Calculated properties

compound; symmetry; case; method; remark; result
clean Cu(111) surface; -; "reaction Hf(NO3)4 → HfN4O12* (with its ring open) at a full inhibitor layer of acetylacetone (enol) (bound by Hacac → C5H7O2* + ½ H2; 2.7 per nm²), less one molecule per cell,, 1.48 nm² cell, gas at 10 Pa"; transition-state theory on optB88-vdW//r2SCAN+rVV10; "not checked against measurements; an upper limit; with estimated vibrations"; "log10 of the net rate per site in s⁻¹ at 150 °C, for this reaction in the absence of competing ones 4.1; log10 of the net rate per site in s⁻¹ at 250 °C, for this reaction in the absence of competing ones 4.0; log10 of the net rate per site in s⁻¹ at 350 °C, for this reaction in the absence of competing ones 4.0"
β-Si₃N₄(0001) surface with 6.0 NH₂ and 6.0 NH groups per nm²; -; "N atom (in C6H18N3Ti; bonded to 2 C and Ti; one of 3 alike) of the adsorbed product of the step N-H* + Ti(NMe2)4 → N-Ti(NMe2)3* + HNMe2, coverage 0.67 per nm²"; r2SCAN ΔSCF on r2SCAN+rVV10 geometries; "not checked against measurements; the product may have lower forms"; "ΔBE(N 1s) vs. N bonded to 2 C and Ti in Ti(NMe2)4(g) -0.78 eV; initial-state part of the N 1s shift (relative to N bonded to 2 C and Ti in gaseous Ti(NMe2)4) 0.02 eV; final-state (screening) part of the N 1s shift (relative to N bonded to 2 C and Ti in gaseous Ti(NMe2)4) -0.80 eV"
CHCHCHCHCO on Rh(111); -; -; r2SCAN+rVV10//rev-vdW-DF2; "the same calculation in rev-vdW-DF2 missed its lab check; the slab's lower magnetic state isn't used"; formation energy w.r.t. CH₄(g) + H₂O(g) + H₂(g) 4.92 eV
Si at the Σ5 (210)[001] symmetric tilt grain boundary in fcc Ir; -; 1.21 solute atoms per nm²; DFT (r2SCAN); this method missed its lab check; E_seg at the most stable site (reference: most stable site in bulk Ir, negative = bound) -1.28 eV
(010) surface of NiSi (indexed in Pnma with b as the shortest axis), initially clean, following adsorption of 14.2 bromine atoms per nm²; -; reaction HBr(g) → Br(surface) + 1/2 H2(g), 1.13 nm² cell; RPBE//r2SCAN+rVV10; "not checked against measurements; a rebuilt layer, which a real surface needn't reach; the starting surface has a lower form"; mean reaction energy between zero coverage and this coverage -0.38 eV
otherwise H-terminated 4H-SiC(0001); -; reaction CH3* + H* → CH4(g) (recombinative desorption) at two neighbouring top atoms (Si-CH3 and Si-H), 0.98 nm² cell; HSE06-D3(BJ)//r2SCAN+rVV10; "not checked against measurements; includes a rearrangement after desorption"; energy required to desorb the gaseous product -0.18 eV
Be-Sn co-doped wurtzite AlN with 12.5% Be and 12.5% Sn on the cation sites; -; stress-free, one quasi-random Al36Be6Sn6N48 cell; r2SCAN+rVV10; -; "average volume per cation 21.16 Å^3; lattice parameter ratio c/a 1.601; mean wurtzite internal parameter u 0.3814"
C at the coincidence interface of Cu(111) with Ta-terminated WC-type TaN(0001); -; substituting for Cu 0.3 Å from the interface plane, one solute atom per 0.66 nm², matched at 4:3 surface cells, rotated by 30°, TaN strained by -0.6% and -0.6%; DFT (r2SCAN); "not checked against measurements; an idealized interface, with no sites tried inside the TaN; the two sides sheared, so it depends on the coverage"; solute segregation energy, referenced to an interstitial site in bulk Cu (negative values favour segregation) -1.05 eV
amorphous Al₂O₃ with 7.2 OH/nm²; -; reaction OH* + phenol → OPh* + H2O, 1.11 nm² cell; r2SCAN+rVV10; "this method missed its lab check on barriers; includes a surface proton's move; one patch of a glass that a learned potential made; the slab has a lower form"; activation energy Ea referenced to the adsorbed state 0.84 eV
polar orthorhombic (Pca21) HfO2 with Sn on 18.8% of the cation sites; -; stress-free, one quasi-random Hf26Sn6O64 cell, uniform polarization reversal through the tetragonal structure; r2SCAN+rVV10; the tetragonal structure is distorted; "mean anion travel with respect to the cation sublattice 0.526 Å; anion effective charge Z_eff averaged over its displacement -1.91 e"
isolated neutral Be–Al atom pair; -; lowest electronic state found, relative to the separate atoms; scalar-relativistic ωB97M-V; not checked against measurements; "E_int at R = 0.25 Å 858.3 eV; E_int at R = 0.3 Å 613.7 eV; E_int at R = 0.35 Å 447.2 eV; E_int at R = 0.4 Å 329.2 eV; E_int at R = 0.45 Å 244.5 eV; E_int at R = 0.5 Å 183.7 eV"
the gas-phase dissociative ionization e⁻ + Ti(NEtMe)4 → Ti(NEtMe)3⁺ (rearranged) + NEtMe + 2 e⁻; -; -; r2SCAN-D4//ωB97X-D3(BJ); not checked against measurements; thermochemical onset at 0 K 8.33 eV
gas-phase reaction CH3C(CH2)CH3 → CH3C(CH2)CH2 + H; -; -; ωB97M(2)//PBE0-D3(BJ); -; ΔH_298K of reaction 375.2 kJ mol⁻¹
amorphous indium-zinc oxide (1:3 In:Zn); -; "In atom (with a share of the trapped electrons; neighbours O at 2.13, 2.24 and 2.26 Å; nearest metal Zn at 2.66 Å; 2.48 Å from the defect) at interstitial H (charge -1; as a hydroxyl; nearest metals Zn at 2.4 Å, Zn at 2.4 Å, In at 2.5 Å, In at 2.6 Å and Zn at 3.4 Å)"; LAK on r2SCAN geometries; "such values missed their lab check, which had only other elements; a learned potential made the glass; it may ionize in a larger cell; metals trap two of the electrons, and in HSE06 such forms are almost never as stable as charge +1"; "¹¹⁵In NQCC (C_Q) -269 MHz; η (EFG) 0.61"
gas-phase ion-pair dissociation e⁻ + SeCl₂ → SeCl⁺ + Cl⁻ + e⁻; -; -; CCSD(T)//ωB97X-D3(BJ); not checked against measurements; thermochemical onset at 0 K 8.24 eV
amorphous form of InGaZnO₄; -; "O atom (bonded to 1 Ga and 3 Zn; 2.81 Å from the defect) at an O vacancy (charge +2; the missing O was bonded to 2 Ga and 1 Zn; nearest metals Ga at 2.1 Å, Zn at 2.2 Å, Ga at 2.6 Å, Zn at 3.0 Å and In at 3.2 Å)"; HSE06 on r2SCAN geometries; "such values missed their lab check; a learned potential made the glass"; nuclear quadrupole coupling constant C_Q of ¹⁷O -3.42 MHz
hydroxylated (1̄11) surface of monoclinic HfO₂ with 2.3 terminal OH/nm² and 2.3 bridging OH/nm²; -; "band of the torsion of OH bonded to Hf (mixed with the bend of OH bonded to Hf; 2 modes per cell) at the reacting site after the step Mo(CO)6 → Mo(CO)5* + CO, 1.3 nm² cell"; r2SCAN+rVV10; "such values missed their lab check in r2SCAN+rVV10; the product may have lower forms; less sure, as it couples to atoms that were held"; "intensity-weighted band center in the harmonic approximation 575 cm-1; harmonic frequency with H replaced by D 421 cm-1"
rutile TiO2 with 2 Al for Ti and 1 O vacancy in 8 formula units; -; lowest arrangement found, (110) film strained 50% of the way to the lattice of MoO2, space group Cm, the ideal rutile cell's axes a ≤ b, single domain at 0 K and fixed strain; r2SCAN+rVV10 with PBEsol's Born charges and ε∞; "this method missed its lab check; the cell is polar, so this may be a frozen ferroelectric's response; undoped rutile TiO2 comes out much too soft"; "average static dielectric constant 60.7; static k value in the film thickness direction 38.5; static k-value in the a direction 43.1; zero-frequency dielectric constant for E ∥ b 43.1; static dielectric tensor component εcc 95.8"
wurtzite ZnO; P6₃mc, No. 186; substitutional F on the O site adjacent to substitutional N on the O site, charge +1, spin 1/2, about Cs symmetry, nucleus: N with 4 Zn at 1.91 to 2.04 Å, part of the defect and with the most spin; r2SCAN on HSE06 geometries; in a test radical the isotropic part was over 25% off the all-electron value; "isotropic hyperfine parameter A_iso of ¹⁴N 39.2 MHz; ¹⁴N anisotropic hyperfine constant b (A∥ = a + 2b) 27.7 MHz"
CuAl2; I4/mcm; Ar trapped at a vacancy of Al, Ar next to 11 Al and 4 Cu, including the vacancy's formation, Ar taken from Ar gas, removed Al referred to the pure element; PBEsol on rescaled r2SCAN geometries; not checked against measurements; "E_sol (no ZPE) 4.68 eV; heat of solution with the ZPE correction calculated in r2SCAN 4.72 eV"
amorphous TiO₂ with 4.1 OH/nm²; -; "HfCl4 adsorbed on a full inhibitor layer of bis(dimethylamino)dimethylsilane (bound by SiMe2(NMe2)2 + H* → SiC4H12N* + C2H7N; 2.0 per nm²), 1.46 nm² cell"; HSE06-D3(BJ)//r2SCAN+rVV10; "not checked against measurements; one patch of a glass that a learned potential made"; adsorption energy for molecular (undissociated) adsorption, negative if favourable -1.46 eV
Nb; Im3̄m, No. 229; H interstitial defect, under 1 bar of H2, if no compound forms; DFT (r2SCAN); beyond the dilute limit, so only a formal value; "log10 of the hydrogen solubility (atoms per host atom) at 100 °C 3.3; log10 of the hydrogen solubility (atoms per host atom) at 400 °C 0.6; log10 of the hydrogen solubility (atoms per host atom) at 800 °C -0.7"
C₅H₈O₂ molecule in water; -; "singlet, protonated at C; ligand, in any protonation state: acetylacetonate"; ωB97M-V/SMD//B3LYP-D4 with no outer waters; -; most negative donor atom charge (IAO) -0.54 e
LiAu₃Sn₄ intermetallic; P6₃mc, No. 186; r2SCAN structure; LAK + Boltzmann transport with a constant mean free path; not checked against measurements; "[ρ(B) − ρ(0)]/ρ(0) (orbital, B ⊥ J, mean of three axes, Bλ = 100 T nm) 1.8 %; [ρ(B) − ρ(0)]/ρ(0) (orbital, B ⊥ J, mean of three axes, Bλ = 1000 T nm) 41 %; three-axis-averaged longitudinal orbital magnetoresistance at Bλ = 100 T·nm 0.59 %; three-axis-averaged longitudinal orbital magnetoresistance at Bλ = 1000 T·nm 7.7 %"